First-principles data

With DFT (r2SCAN), we obtain for CdPoO3 (space group R-3) a formation energy of -1.15 eV per atom. Calculations on a Ba2BeIn2Se6(021) slab (space group #9) with r2SCAN+rVV10 (remark: perhaps lowered by a distortion) yield a surface energy γ of 0.39 J m-2. With hybrid DFT (HSE06), we obtain for Li3NaSe3TeTi (space group #19) a calculated bandgap energy of 2.68 eV. With DFT (r2SCAN), we obtain for a Ge6IrY2(001) slab (space group #64) (remark: on (001), nearest to Ge) a ΔE‡_diss from H2(g) (r²SCAN) of 0.3 eV and a TS energy for H2 bond scission calculated with the r2SCAN meta-GGA of 0.30 eV.